Simulation summary

Formula  Theory  Remark  Shortest Si–Nb bond length between adsorbate and surface [Å]  Shortest I–Si bond length between adsorbate and surface [Å]  Shortest I–Nb bond length between adsorbate and surface [Å]  F–Si bond length in the adsorbate [Å]  Si–I bond length in the adsorbate [Å]
SiF₂I surface species on a NbSi₂(101̄2) slab with silicon termination  rev-vdW-DF2  some starts fell apart, so it may be short-lived  2.57  3.06  3.11  1.62  2.72